Calculated properties

compound; space group; method; remark; ΔH_mix relative to Nb4TaN5 (Amm2) and Nb4TaC5 (Amm2) [meV atom⁻¹]
C2N3Nb4Ta; Pm, monoclinic; DFT-r2SCAN; doubtful: it includes the strain energy of another functional's geometry; -28.49